DFT (r2SCAN) gives MgZn3W4Se16 (space group C2) (remark: doubtful: the gap is so narrow that the bands may be crossed or inverted) a calculated smallest direct gap of 0.220 eV.
WC predicts that In2AlPAs2 (space group Pm) (at the lattice parameters of In2GaPAs2) has a calculated band gap Eg of 0.42 eV.
MACE-MPA-0 (machine-learned potential) predicts that YS2 (space group C2/m) has an average volume per atom of 23.4 Å3/atom.
AM05 predicts that Y6Al3O2 (space group I4/mmm) (at the lattice parameters of Y6In3O2) has an average DOS within approximately ±0.4 eV of the Fermi level of 0.639 states/eV per atom.
LAK predicts that cubic pyrochlore Ca2Ta2O7 (uniaxially strained by +1% along [110]) has an electron band mass of 0.73 m0.
r²SCAN+D3(BJ) gives CsNaTlPO4 (space group I-4) (remark: doubtful: it includes the strain energy of another functional's geometry) an enthalpy of formation of -2.05 eV/atom.
DFT (r2SCAN) gives Sr2Ti2P2OF2 (space group I4/mmm) a ρ_calc of 4.183 g/cm^3, an average distance from each atom to its closest neighbor of 2.347 Å, a lattice constant a of 4.006 Å, a cell parameter along the c axis of 19.14 Å and an avg. NN distance at the P site (4 neighbors) of 2.624 Å.
DFT-PBEsol predicts that Li3SbSSe3 (space group R3m) has a lowest zone-center optical phonon frequency (negative if imaginary) of 54.58 cm⁻¹, an average electronic part of the relative permittivity of 3.503 and an isotropically averaged refractive index n(λ → ∞) of 1.872.